DFT results

compound & symmetry & system & method & remark & result \\
\hline
monoclinic HfO2 & P21/c & Ni on Hf's site, net spin 2 μB at charge 0 and 1 μB at charge -1 & DFT-r2SCAN & the spin is unsure & mass-weighted displacement ΔQ between the charge states (0/-1) 2.92 amu^½ Å; largest displacement of an atom between the charge states (0/-1) 0.15 Å \\
diamond cubic Si & Fd-3m & interstitial Zr, net spin 3 μB at charge +1 and 2 μB at charge 0 & DFT-HSE06 & the spin is unsure & mass-weighted displacement ΔQ between the charge states (+1/0) 0.80 amu^½ Å; largest displacement of an atom between the charge states (+1/0) 0.04 Å \\
beta-Si$_3$N$_4$ & - & nitrogen-on-silicon antisite defect (N$_{Si}$), μ$_{tot}$(q = 0) = 1 μB, μ$_{tot}$(q = -1) = 0 μB, q = -1 in a metastable atomic configuration & DFT-r2SCAN & - & mass-weighted displacement ΔQ between the charge states (0/-1) 1.39 amu^½ Å; largest displacement of an atom between the charge states (0/-1) 0.26 Å \\
4H-SiC & P63mc & Au on Si's site, on the hexagonal site of Si, net spin 3 μB at charge 0 and 2 μB at charge -1 & DD-r²SCAN & - & mass-weighted displacement ΔQ between the charge states (0/-1) 1.07 amu^½ Å; largest displacement of an atom between the charge states (0/-1) 0.06 Å \\
low quartz (SiO$_2$) & - & osmium substitutional on silicon (Os$_{Si}$), μ$_{tot}$(q = 0) = 2 μB, μ$_{tot}$(q = -1) = 3 μB, q = 0 in a metastable atomic configuration & HISS & - & mass-weighted displacement ΔQ between the charge states (0/-1) 3.08 amu^½ Å; largest displacement of an atom between the charge states (0/-1) 0.28 Å \\